Crystal; Symmetry; Method; Energy of mixing from Nb3Mo13 and Ta3Mo13 in the Pm-3m structure [meV/atom]
Mo13NbTa2; P4/mmm; HISS; 0.248